DFT results

tetragonal CaCu2GaSi (calcium copper gallium silicide) (space group #107), constrained to the CaRh2GaSi lattice by PBEsol → resistivity ρ at 300 K 15 μΩ-cm
tetragonal Hf-Rh-Zn-Al compound HfRh4Zn2Al (space group #123) by r2SCAN → resistivity ρ at 300 K 8 μΩ-cm
Ta3Mo4 (space group R-3m) by r2SCAN → resistivity ρ at 300 K 5 μΩ-cm
orthorhombic AgPdO2 (silver palladium oxide) (space group #47) by PBEsol → resistivity ρ at 300 K 34 μΩ-cm